DFT results

1. CCO adsorbed on Ru(0001): rev-vdW-DF2 shortest bond from adsorbate C to surface Ru 2.07 Å, C-C bond length within the adsorbate 1.33 Å, C-O bond length within the adsorbate 1.17 Å